Simulation summary

r²SCAN run on Ga3BP4 (P-4m2), +2.25% biaxial strain in the (001) plane (remark: without LO-TO splitting) finished: maximum zone-center phonon frequency (no LO-TO splitting) = 629 1/cm
HSE06 run on Si2CN4 (Aea2), uniaxial [100] strain of +2.4% finished: lowest Γ-point phonon frequency excluding acoustic modes (imaginary reported as negative) = 108.2 1/cm
r²SCAN run on ZnSi (R-3m) finished: ρ_calc = 5.333 g/cc, average nearest-neighbor distance = 2.635 Å, lattice constant a = 2.635 Å, unit-cell edge length c = 29.04 Å, average nearest-neighbor distance at the 12-coordinate Si site = 2.734 Å
SOGGA run on Sc2InBN4 (Pm) finished: lowest Γ-point phonon frequency excluding acoustic modes (imaginary reported as negative) = -529.9 1/cm
B3PW91 run on yttrium orthoaluminate (R-3c), +2.4% (0001) biaxial strain, out-of-plane dimension fixed finished: calculated band gap = 6.80 eV
SevenNet-l3i5 (machine-learned potential) run on ordered Si0.5Ge0.5 (Pmma) finished: average volume per atom = 21.9 Å³ per atom
PBEsol run on Ni3Rh (Pm-3m) finished: magnetic moment = 0.64 Bohr magnetons per atom
WC run on ordered Ta0.5Nb0.5As2 (Cm), uniaxial [001] strain of -3% finished: average volume per atom = 17.5 Å³ per atom
PET-MAD-S 1.6 (machine-learned potential) run on CaPd2AsP3 (Imm2) finished: max. Γ phonon freq. (computed cell) = 491.4 1/cm
PET-OMat-S (machine-learned potential) run on Cd4Zn3Se7 (R3m) finished: formation energy from the elements = -0.64 eV atom⁻¹
TM run on CaMg3Te4 (Pm-3m) finished: calculated band gap = 0.46 eV
HISS+SOC run on Ti3S4Se2 (P3m1), fixed Hf3S4Se2 cell finished: calculated minimum direct energy gap = 0.986 eV
PBEsol run on Nb3AsP2 (P-6m2) finished: formation energy from the elements = -0.98 eV atom⁻¹
HSE06 run on Mn2FeIn (P4/mmm) (remark: doubtful: this method may have relaxed the cell to another structure than the given one) finished: electronic density of states near the Fermi level (within about 0.2 eV) = 0.271 states/eV per atom, near-EF spin polarization = -11.11 %, VRH shear modulus G = 49.97 GPa, VRH-averaged elastic modulus E = 124.6 GPa, C11 = 126.4 GPa, C12 = 45.45 GPa
PBEsol run on γ-TiCu, -1.2% biaxial strain parallel to (100) finished: electronic density of states near the Fermi level (within about 0.2 eV) = 0.599 states/eV per atom, Fermi-surface average of vF = 3.921 10⁵ m/s, E(ε) − E(0) = 2.344 meV atom⁻¹, ⟨σ∥⟩ (tension positive) = -2.310 GPa
MACE-MPA-0 (machine-learned potential) run on ordered K1.5Li0.5O (Pn-3m) finished: max. Γ phonon freq. (computed cell) = 318.3 1/cm
BEEF-vdW run on WReS3Te (P3m1), +2.25% [0001]/[1-100] shear strain finished: electronic density of states near the Fermi level (within about 0.2 eV) = 0.385 states/eV per atom, E(ε) − E(0) = 0.163 meV atom⁻¹, τ = 0.104 GPa
r²SCAN run on CdMg3ZnS2Te3 (Cm), -2.4% biaxial strain in the (001) plane, other dimensions held finished: lowest Γ-point phonon frequency excluding acoustic modes (imaginary reported as negative) = 40.75 1/cm, ε∞ (isotropic average) = 5.447, orientationally averaged refractive index in the long-wavelength limit = 2.334
r²SCAN run on YAgS2 (C2) finished: lowest Γ-point phonon frequency excluding acoustic modes (imaginary reported as negative) = 42.74 1/cm, average lattice thermal conductivity at 300 K = 1.177 W/m·K, average κL at 300 K (isotopically pure) = 1.179 W/m·K
SevenNet-0 (machine-learned potential) run on VWPt2 (Cmmm) finished: VRH shear modulus G = 80.35 GPa, VRH-averaged elastic modulus E = 221.9 GPa, polycrystalline Poisson's ratio ν (Hill average) = 0.381, aggregate compressional wave velocity VP = 4.924 km/s, polycrystalline shear wave velocity = 2.158 km/s, Debye temperature ΘD from the average sound velocity = 293.9 K
r²SCAN run on Hf3TiRh4As4 (P-43m) finished: average volume per atom = 18.0 Å³ per atom
r²SCAN run on PtIr3 (Cmmm) finished: average volume per atom = 14.5 Å³ per atom
OFR2 run on TiAg2 (P4/nmm) finished: electronic density of states near the Fermi level (within about 0.2 eV) = 0.516 states/eV per atom
HSE12s run on La3CuNi (Cmcm) finished: electronic density of states near the Fermi level (within about 0.4 eV) = 0.947 states/eV per atom